Calculated properties

compound; system; functional; remark; axial ¹⁹⁵Pt hyperfine coupling b (A∥ = a + 2b) [MHz]
monoclinic zirconium oxide; Pt incorporated on the Zr sublattice, charge +1, spin 1/2, about C1 symmetry, nucleus: Pt with 6 O at 1.93 to 2.10 Å, part of the defect, 1.93 Å from the atom with the most spin; r²SCAN on HSE06 geometries; "transition-metal guests' couplings missed their lab check; the orbital term is left out, and may be large; in a test radical the isotropic part was over 25% off the all-electron value"; -137